Computed values

compound  space group  method  formation energy [eV/atom]
LiAuPtTi  I-4m2, No. 119  PET-MAD-S 1.6 (machine-learned potential)  -0.64